Computed values

When an In atom (bonded to O and 2 C) of gaseous isopropoxodimethylindium (InMe2(OiPr)) (single molecule in vacuum) is calculated with r2SCAN+rVV10, the bond length In-O is 2.02 Å, the shortest bond length In-C is 2.14 Å and the longest bond length In-C is 2.15 Å.